First-principles data

Within DD-PBE0 on HSE06 geometries, the vacancy-Y pair (V_{Al}–Y_{Al}) in w-AlN (charge -2, spin 1/2, about Cs symmetry, nucleus: Al with 4 N at 1.86 to 1.92 Å, 1.86 Å from the atom with the most spin, mean of 2 alike) is found to have an aluminum-27 nuclear quadrupole coupling eQV_zz/h of 5.18 MHz and a Voronoi atomic spin population ρ of 0.001 electrons.
Within r2SCAN on HSE06 geometries, Cl on O's site next to Y on Al's site in alpha-Al2O3 (R-3c) (charge 0, spin 1/2, about C1 symmetry, nucleus: Al with 6 O at 1.83 to 2.02 Å, 2.89 Å from the atom with the most spin) (remark: this charge is never the stable one; the sign means little, as η is near 1) is found to have an aluminum-27 nuclear quadrupole coupling eQV_zz/h of -3.50 MHz.